DFT results

Q: What does PBE give for Ga3AlAsSb3 (P3m1) (+2% biaxial strain in the (10-10) plane)?
A: The volume is 29.3 Å³/atom.

Task: estimate the PBEsol result for ZrVTe8 (P422) (-1% uniaxial strain along [110]).
Answer: volume 28.3 Å³/atom

Task: estimate the MACE-MPA-0 (machine-learned potential) result for FeCoNi6 (P4/mmm) (remark: without LO-TO splitting).
Answer: top optical phonon 264 cm-1

Q: What does PBE give for Ta2WPtSi4 (Pm)?
A: The energy of formation is -0.21 eV/atom.

Q: What does r2SCAN+rVV10 give for TiSnAs2S2 (Imm2)?
A: The calculated band gap is 0.00 eV.

Q: What does LDA give for Ge2SiN4 (P21/m) (+0.75% biaxial strain in the (001) plane)?
A: The calculated smallest direct gap is 3.475 eV.

Task: estimate the GFN1-xTB (tight binding) result for Pb4SnSe5 (I4/mmm).
Answer: volume 25.2 Å³/atom

Q: What does SevenNet-l3i5 (machine-learned potential) give for InAlO3 (R3)?
A: The shear modulus (Hill average) is 81.18 GPa, the Young's modulus (Hill average) is 207.1 GPa, the elastic constant C11 is 330.8 GPa, the elastic constant C12 is 133.9 GPa, the elastic constant C13 is 64.83 GPa and the elastic constant C33 is 234.6 GPa.

Q: What does optB88-vdW give for Pb3SeTe2 (P-3m1) (remark: without LO-TO splitting)?
A: The top optical phonon is 124 cm-1.

In experiments on Ga0.75Al0.25As (alloy, F-43m), the band gap is 1.81 eV (film, 300 K, direct, reflectivity).
Q: What does GW (G₀W₀@PBE) give for Ga3AlAs4 (P3m1) (+1.5% uniaxial strain along [0001])?
A: The calculated band gap is 1.26 eV.

Task: estimate the r²SCAN result for IrAgCu (P3m1).
Answer: calculated band gap 0.00 eV

Q: What does r2SCAN+rVV10 give for a two-dimensional structure of SnSb2S2Te2 (remark: doubtful)?
A: The electron affinity is 4.11 eV.

Q: What does PBE give for Sr3Pb3Nb4S16 (C2/m) (remark: doubtful: it includes the strain energy of another functional's geometry)?
A: The energy of formation is -0.99 eV/atom.

In the lab, unstrained VO2 (monoclinic) shows a band gap of 0.7 eV (semiconducting phase below 67 C).
Task: estimate the PBE result for vanadium(IV) oxide(R) (+3% uniaxial strain along [100], other dimensions held).
Answer: calculated band gap 0.00 eV

Task: estimate the PET-OMAD-S (machine-learned potential) result for rock-salt hafnium(IV) carbide (Fm-3m) (-1% biaxial strain in the (001) plane).
Answer: lowest optical phonon at the zone centre (negative if imaginary) 388.8 cm⁻¹

Q: What does PBE give for fluorite-type lutetium dihydride (Fm-3m)?
A: The density of states within about 0.2 eV of the Fermi level is 0.195 states/eV per atom and the mean Fermi velocity is 7.170 10⁵ m/s.